First-principles data

According to QSGW, BeZn2Se3 [P3m1] (at 1 GPa) has a theoretical direct band gap of 3.948 eV.

At the GW (G0W0 from r2SCAN) level, SnSi3 [#115] (+3% uniaxial strain along [100], other dimensions held) shows a theoretical direct band gap of 0.757 eV.

According to GW (G0W0 from HSE06), Zn4As2IBr [#82] has a theoretical direct band gap of 2.612 eV.

At the HSE level, platinum(IV) sulfide (PtS2) [#186] shows a theoretical direct band gap of 1.904 eV.

At the TASK level, YSc2InN4 [Cmmm] (+1% biaxial strain in the (001) plane, other dimensions held) shows a theoretical direct band gap of 1.631 eV.

According to PBEsol+D3(BJ), KHg2InSe4 [#23] has a theoretical direct band gap of 1.502 eV.

At the LDA (VWN) level, NaBaAgSnS4 [#82] (at 3 GPa) shows a theoretical direct band gap of 1.577 eV.

According to r2SCAN0+SOC, ZnSc2GeN4 [#82] (on the lattice of ZnSc2SnN4) has a theoretical direct band gap of 4.947 eV.